Calculated properties

[r2SCAN] orthorhombic La3Ag4Sn2Ge2 (Immm): electric field gradient (EFG) Vzz at silver nuclei = -3.73 ×10²¹ V/m², (Vxx − Vyy)/Vzz at the Ag site = 0.29, electric field gradient (EFG) Vzz at tin nuclei = -11.7 ×10²¹ V/m², (Vxx − Vyy)/Vzz at the Sn site = 0.83, electric field gradient (EFG) Vzz at germanium nuclei = 7.24 ×10²¹ V/m², (Vxx − Vyy)/Vzz at the Ge site = 0.86
[r2SCAN] CrFe3 (Cmmm): N(EF) = 0.61 per eV per atom
[r2SCAN] Ru2NbGa (P4/mmm): heat of formation = -0.5 eV atom⁻¹
[r2SCAN] monoclinic Sc4CNS2 (P2/m): heat of formation = -1.9 eV atom⁻¹
[r2SCAN] Hf3C2 (R-3m): electric field gradient (EFG) Vzz at carbon nuclei = 0.41 ×10²¹ V/m², (Vxx − Vyy)/Vzz at the C site = 0.00
[r2SCAN] orthorhombic Sc6CoRh2 (Fmmm): volume per atom = 20 Å^3/atom
[r2SCAN] orthorhombic GdNiGa4 (Cmcm): net spin moment = 0.0 Bohr magnetons per atom
[r2SCAN] ScHfRuAl (P4mm): shortest Hf–Ru distance = 2.77 Å, shortest Sc–Ru distance = 2.81 Å, shortest Hf–Al distance = 2.90 Å
[r²SCAN+rVV10] RbZnRuBr6 (P312): net spin moment = 0.1 Bohr magnetons per atom
[r2SCAN] orthorhombic Ti3CBi (Cmcm): N(EF) = 0.57 per eV per atom
[r2SCAN] tetragonal Y2NiPt4Ga3 (P-4m2): D(EF) with spin-orbit interaction = 0.48 per eV per atom
[r2SCAN] cubic Y12Fe6Sn (Im-3): electron population outside the atomic regions per formula unit = 0.79
[r2SCAN] triclinic CsHfPS5 (P-1): non-SOC r2SCAN band gap = 2.34 eV
[r2SCAN] monoclinic Li4PtTiO6 (C2): heat of formation = -2.2 eV atom⁻¹
[r²SCAN with spin–orbit coupling] SrCr3Ti4O12 (Im-3): Cr orbital moment for magnetization along the a axis = -0.021 μ_B
[r2SCAN] tetragonal LaYSbO2 (I4mm): N_5d(EF) of La in states/(eV·La atom) = 0.061, N_4f(EF) of La in states/(eV·La atom) = 0.019, N_4d(EF) of Y in states/(eV·Y atom) = 0.057, N_5s(EF) of Sb in states/(eV·Sb atom) = 0.016, N_5p(EF) of Sb in states/(eV·Sb atom) = 0.55, N_2p(EF) of O in states/(eV·O atom) = 0.013